| Crystal | Case | Functional | Remark | Result |
|---|---|---|---|---|
| β-Si3N4(0001) passivated by 6.0 NH2 and 6.0 NH per nm² | etch step (*N)2(*NH)SiF + HF(g) + H2O(g) → (*N)2SiF2···*NH2 + H2O(g) (HF adding across the Si-N back bond (to *NH), with H2O as the proton's relay), cell area 1.50 nm² | transition-state theory on RPBE//r2SCAN+rVV10 | r2SCAN+rVV10 missed its lab check on barriers; a lower path may exist | log10 k_ads→TS (s⁻¹) at 25 °C, adsorbed state as reactant -11.0; log10 k_ads→TS (s⁻¹) at 250 °C, adsorbed state as reactant -1.0; log10 k_ads→TS (s⁻¹) at 600 °C, adsorbed state as reactant 4.4 |
| α-cristobalite SiO2(101) with a single-silanol surface concentration of 4.9 × 10¹⁴ cm⁻² | reaction O-H* + GeH4 → O-GeH3* + H2 (first ligand exchange), simulation cell of area 1.63 nm² | transition-state theory on HSE06-D3(BJ)//r2SCAN+rVV10 with a CCSD(T) cluster correction | r2SCAN+rVV10 missed its lab check on barriers | log10 surface reaction rate constant (s⁻¹, from the adsorbed state, 300 °C) -7.2; log10 surface reaction rate constant (s⁻¹, from the adsorbed state, 400 °C) -4.4 |
| α-Al2O3(0001) hydroxylated to 15.3 bridging OH/nm² | reaction O-H* + BMe3 → O-BMe2* + CH4 (first ligand exchange), simulation cell of area 1.37 nm² | transition-state theory on rev-vdW-DF2//r2SCAN+rVV10 | r2SCAN+rVV10 missed its lab check on barriers | log10 surface reaction rate constant (s⁻¹, from the adsorbed state, 300 °C) -1.0; log10 surface reaction rate constant (s⁻¹, from the adsorbed state, 400 °C) 0.7 |
| otherwise H-covered Si(001)-2×1 | reaction Si(SiH3)4(g) → Si(SiH3)3* + SiH3* (dissociative adsorption) at the two atoms of one dimer (bare Si and bare Si), 2.36 nm² cell | transition-state theory on r2SCAN+rVV10 | this method missed its lab check on barriers | log10 surface reaction rate constant (s⁻¹, from the adsorbed state, 400 °C) 9.1; log10 surface reaction rate constant (s⁻¹, from the adsorbed state, 600 °C) 9.8; log10 surface reaction rate constant (s⁻¹, from the adsorbed state, 800 °C) 10.3; log10 surface reaction rate constant (s⁻¹, from the adsorbed state, 1000 °C) 10.6 |